| Formula | Symmetry | Case | Functional | Remark | Result |
|---|---|---|---|---|---|
| IrBi2O6 | Pc, monoclinic | Sn at the Bi position (SnBi) (site 2 of 2), Sn doping level: 25% | HISS | - | N(E) within ~0.4 eV of EF 0.145 states/eV per atom |
| Mg2In7 | P-31m, trigonal | (10-10) face, 10.3 Å thick film | DFT-r2SCAN | - | N(E) within ~0.2 eV of EF 0.438 states/eV per atom |
| InPS2Se2 | P1, triclinic | Cl at the S position (ClS) (site 1 of 2), site fraction 1/12 | DFT-HSE06 | - | theoretical largest spacing between adjacent energy levels near the Fermi level 1.397 eV; theoretical electronic gap between occupied and empty levels 1.397 eV; net spin magnetization integrated over the cell 1 μ_B; maximum site-projected spin moment 0.245 μ_B |
| Rh4NiSi2 | R-3m, rhombohedral | - | DFT-HSE06 | doubtful: a missing or small moment may come from starting with too little spin, or none | N(E) within ~0.2 eV of EF 0.514 states/eV per atom |
| PdSeICl | P-1, triclinic | 2D sheet, 2-layer slab | DFT-HSE06 | doubtful: the cells may differ in a second way, such as a distortion that only some of them made, so their differences needn't come from the stated change | theoretical smallest valence-to-conduction band gap at the same k-point 1.902 eV |
| SbSe | C2/m, monoclinic | 2D sheet, 3-layer slab | HSE06+D3(BJ) | doubtful | conduction band minimum below the vacuum level 4.74 eV |
| V4AuSiC2 | P-6m2, hexagonal | (11-20) face, 5.8 Å thick film | DFT-PBEsol | - | surface formation energy 2.89 J m-2 |
| cubic perovskite SrFeO3 | Pm-3m, cubic | Sc at the Sr position (ScSr), site fraction 1/7 | HISS | - | net spin magnetization integrated over the cell 29 μ_B; maximum site-projected spin moment 3.766 μ_B |